According to rev-vdW-DF2, In3BrCl2 [Cmcm] has a formation energy of -0.88 eV atom⁻¹.